Calculated properties

TaMn6Al3As3 (P-6m2) by DFT-LDA (remark: doubtful: it includes the strain energy of another functional's geometry) -> ΔE_f -0.18 eV atom⁻¹
EuAgO2 (R-3m) by SevenNet-l3i5 (machine-learned potential) -> ΔE_f -1.78 eV atom⁻¹
Sc3B5As8 (Pm) by DFT (PBE) -> ΔE_f -0.14 eV atom⁻¹
Zr2Au (I4/mmm) by DFT (PBE) -> ΔE_f -0.43 eV atom⁻¹
HfWN (Cmmm) by DFT (r2SCAN) (remark: doubtful: it includes the strain energy of another functional's geometry) -> ΔE_f -0.73 eV atom⁻¹
rutile-type tungsten(IV) oxide by DFT (PBEsol) (remark: doubtful: it includes the strain energy of another functional's geometry) -> ΔE_f -1.96 eV atom⁻¹ [experimental value: WO2 (monoclinic, P21/c): formation enthalpy -589.5 kJ/mol (298 K)]
Li8HfO6 (R-3) by SevenNet-l3i5 (machine-learned potential) -> ΔE_f -2.23 eV atom⁻¹
TaV2N3 (P-6m2) by AM05 (remark: doubtful: it includes the strain energy of another functional's geometry) -> ΔE_f -1.42 eV atom⁻¹
AgTlSe2 (R3m) by vdW-DF-cx (remark: doubtful: it includes the strain energy of another functional's geometry) -> ΔE_f -0.05 eV atom⁻¹
HfPtSe4 (P2/m) by rev-vdW-DF2 (remark: doubtful: it includes the strain energy of another functional's geometry) -> ΔE_f -0.81 eV atom⁻¹
RuFe (Pm-3m) by DFT (PBE) -> ΔE_f 0.18 eV atom⁻¹
IrPd3 (P-6m2) by SevenNet-l3i5 (machine-learned potential) -> ΔE_f 0.07 eV atom⁻¹
BaCaHfSnO6 (F-43m) by MACE-MPA-0+D3(BJ) (machine-learned potential) -> ΔE_f -2.99 eV atom⁻¹
cadmium dichloride (P-4m2) by PBE+D3(BJ) -> ΔE_f -1.13 eV atom⁻¹ [experimental value: CdCl2 (R-3m): formation enthalpy -92.149 kcal/mol, or -1.332 eV/atom (298 K)]
LiBGeO4 (I-4) by SevenNet-0 (machine-learned potential) -> ΔE_f -2.14 eV atom⁻¹
PbRuO3Se (Amm2) by DFT (PBEsol) -> ΔE_f -0.67 eV atom⁻¹
CoCu (R-3m) by DFT-LDA (remark: doubtful: it includes the strain energy of another functional's geometry) -> ΔE_f 0.19 eV atom⁻¹
WMo3S4Te4 (P3m1) by DFT (PBE) (remark: doubtful: it includes the strain energy of another functional's geometry) -> ΔE_f -0.46 eV atom⁻¹
Pb2ZrTiO6 (Pmm2) by DFT (PBEsol) -> ΔE_f -2.47 eV atom⁻¹
TaTi3Si4 (Pmmm) by PET-OMat-S (machine-learned potential) -> ΔE_f -0.46 eV atom⁻¹
Pb5CdS4Se2 (Amm2) by DFT-LDA (remark: doubtful: it includes the strain energy of another functional's geometry) -> ΔE_f -0.46 eV atom⁻¹
LaGaGe (I4_1md) by r2SCAN+SOC -> ΔE_f -0.85 eV atom⁻¹
Li2TbFe9 (R-3m) by DFT (PBE) -> ΔE_f 0.14 eV atom⁻¹
NbAs (P63mc) by DFT (PBE) -> ΔE_f 0.09 eV atom⁻¹